Cu3Pt2 (P-3m1)
functional: SevenNet-0 (machine-learned potential)
lowest optical phonon at the zone centre (negative if imaginary): 74.58 cm⁻¹

PtSr2SO6 (C2/m)
functional: PBEsol
lowest optical phonon at the zone centre (negative if imaginary): 105.9 cm⁻¹
mean electronic relative permittivity: 3.914
long-wavelength refractive index (mean over directions): 1.978

Li2Fe2PAs (P4mm)
functional: MACE-MPA-0 (machine-learned potential)
lowest optical phonon at the zone centre (negative if imaginary): 138.4 cm⁻¹

AlB2-type ScB2, +1% uniaxial strain along [11-20]
functional: PBEsol
lowest optical phonon at the zone centre (negative if imaginary): 422.4 cm⁻¹

Sn8SiC (Imm2)
functional: PET-OMAD-S (machine-learned potential)
lowest optical phonon at the zone centre (negative if imaginary): 18.49 cm⁻¹

NbWO4 (Cmmm), +4.5% biaxial strain in the (001) plane, other dimensions held
functional: PBEsol
lowest optical phonon at the zone centre (negative if imaginary): 149.3 cm⁻¹

SbScAl2O6 (R3)
functional: SevenNet-0 (machine-learned potential)
lowest optical phonon at the zone centre (negative if imaginary): 96.77 cm⁻¹

ordered Si0.5Ge0.5 (P1), at 5 GPa
functional: Tersoff (force field)
remark: doubtful: it relaxed to a cell whose proportions differ from the given one's by over 8%
lowest optical phonon at the zone centre (negative if imaginary): 112.8 cm⁻¹